Computed values

- germanium, substitutional In impurity (InGe), charge state -1: PBEsol (remark: the host's gap nearly or wholly closes in this functional) force constant k of the In–Ge stretch (4 nearest Ge atoms) 7.2 eV/Å²